Computed values

The reaction RuO4 → RuO3* + O* at a full inhibitor layer of butanethiol (bound by BuSH → C4H9S* + ½ H2; 5.6 per nm²), less one molecule per cell, on bare TiN(100) slab (1.78 nm² cell) was studied in r2SCAN+rVV10 (remark: not checked against measurements; the inhibitors move aside, over an unknown barrier; the reference layer relaxed to a lower form), where its reaction energy with the products still adsorbed, referenced to the separated reactants equals -5.30 eV.
Within rev-vdW-DF2, the reaction iPr-amd* → CH3CH(CH3)NC(CH3)NC(CH3)CH3* + H* on Ni-terminated δ-Ni2Si(100) (axes b < a < c) (iPr-amd: N,N'-diisopropylacetamidinate) (remark: not checked against measurements) is found to have a surface reaction energy ΔE, each adsorbate in its own cell of 0.19 eV.
The reaction Si-O + HBr → Si-Br + H-O of one molecule with one Si-O bond in phosphosilicate glass (PSG) with P:Si = 1:8 (Si32P4O74 model) (at one 1.63 Å bond picked for a low transition state, with the attacked Si bonded to 4 O, and the leaving O to 2 Si at an angle of 126° to the bond) was studied in PBE0-D3(BJ) on r2SCAN+rVV10 geometries (remark: the same calculation in r2SCAN+rVV10 missed its lab check on reaction energies; the glass is a bond-switching model; the attacked bond doesn't fully break), where its ΔE_rxn (vs. free molecule + empty glass, negative = favourable) equals 0.25 eV.
Within rev-vdW-DF2//r2SCAN+rVV10, the etch step (*Si)Si(OH)3 + H2O(g) → *SiH + Si(OH)4(g) (H2O breaking the last Si-Si back bond; once the site has reacted with 2 H2O) on H/Si(111) at a coverage of one H on every top-layer Si atom (1.15 nm² cell) (remark: not checked against measurements; may include the relief of strain in an etched pit) is found to have a reaction energy from separated reactants to separated products of -1.20 eV, an energy of reaction from infinitely separated reactants to surface-bound products prior to desorption of -1.64 eV and a desorption energy of the gas-phase product of 0.44 eV.
Within r2SCAN on r2SCAN+rVV10 geometries, the reaction Si-O + H2O → Si-OH + H-O of one molecule with one Si-O bond in amorphous-phase HfSiO4 (at one 1.62 Å bond picked as typical, with the attacked Si bonded to 4 O, and the leaving O to 2 Si at an angle of 140° to the bond) (remark: the same calculation in r2SCAN+rVV10 missed its lab check on reaction energies; a learned potential made the glass; other bonds change too; the search is unsure in glasses with a metal) is found to have a ΔE_rxn (vs. free molecule + empty glass, negative = favourable) of 0.34 eV.
Within RPBE//rev-vdW-DF2, the reaction RhF6* + Zn* → RhF5* + ZnF* on Rh(111) (remark: this method puts whole depositions too far uphill) is found to have a surface reaction energy ΔE, each adsorbate in its own cell of -1.59 eV.
Within rev-vdW-DF2, SiH2I(a) → SiH2(a) + I(a) on CoSi(100)-Co/Si (remark: not checked against measurements) is found to have a surface reaction energy ΔE, each adsorbate in its own cell of 0.20 eV.
The reaction Mo(MeCp)(CO)2(NO) → Mo(MeCp)(CO)(NO)* + CO* (Mo(MeCp)(CO)2(NO) = dicarbonyl(methylcyclopentadienyl)(nitrosyl)molybdenum) at a full inhibitor layer of (dimethylamino)trimethylsilane (bound by SiMe3(NMe2) → SiC5H14N* + ½ H2; 2.0 per nm²) on bare W(110) (1.48 nm² cell) was studied in r2SCAN+rVV10 (remark: not checked against measurements; other bonds change too; the inhibitors move aside, over an unknown barrier), where its reaction energy with the products still adsorbed, referenced to the separated reactants equals -8.11 eV.
Within optB88-vdW//rev-vdW-DF2, the reaction NH3* + F* → NH2* + HF* on Mo(321) (remark: not checked against measurements) is found to have a surface reaction energy ΔE, each adsorbate in its own cell of 0.89 eV.
SiCl2CH3* dissociation to CH3* + SiCl2* on CoSi2(111)-Si was studied in r2SCAN+rVV10//rev-vdW-DF2 (remark: not checked against measurements), where its surface reaction energy ΔE, each adsorbate in its own cell equals -0.02 eV.
Within RPBE//rev-vdW-DF2, CH3N* → CH2N* + H* on the Si/Ti-terminated C54-TiSi2(131) surface (lattice parameters a < b < c) (remark: not checked against measurements) is found to have a surface reaction energy ΔE, each adsorbate in its own cell of 0.53 eV.
the reaction CO* → C* + O* on Ru(0001) was studied in optB88-vdW//rev-vdW-DF2 (remark: not checked against measurements), where its surface reaction energy ΔE, each adsorbate in its own cell equals -0.18 eV.
the step with initial state cyclo[CCCH2CH2CHCCH2CH]* and final state CCH2CH2CHCCH2CHC* on Ir (211) was studied in RPBE//rev-vdW-DF2 (remark: not checked against measurements), where its surface reaction energy ΔE, each adsorbate in its own cell equals -0.01 eV.
Within r2SCAN on r2SCAN+rVV10 geometries, the reaction Si-O + H2O → Si-OH + H-O of one molecule with one Si-O bond in low-density amorphous SiO2 (at one 1.63 Å bond picked for a low transition state and for a low product, with the attacked Si bonded to 4 O, and the leaving O to 2 Si at an angle of 160° to the bond) (remark: the same calculation in r2SCAN+rVV10 missed its lab check on reaction energies; the glass is a bond-switching model) is found to have a ΔE_rxn (vs. free molecule + empty glass, negative = favourable) of -0.49 eV.
Within HSE06-D3(BJ)//r2SCAN+rVV10, the reaction O-H* + Hf(MeCp)2Me(OMe) → O-Hf(MeCp)2(OMe)* + CH4 (Hf(MeCp)2Me(OMe) = methoxo(methyl)bis(methylcyclopentadienyl)hafnium) on amorphous Ta2O5 film surface with an areal OH density of 4.7/nm² (1.27 nm² cell) (remark: not checked against measurements; one patch of a glass that a learned potential made; the slab has a lower form) is found to have a reaction energy with the products still adsorbed, referenced to the separated reactants of -3.36 eV, a reaction energy from the separated reactants to the separated products of -3.11 eV and a by-product desorption energy of 0.24 eV.
Within rev-vdW-DF2, SiH2OCH3* dissociation to CH3O* + SiH2* on NbSi2(10-12)-Si (remark: not checked against measurements; the surface itself rearranges) is found to have a surface reaction energy ΔE, each adsorbate in its own cell of -0.29 eV.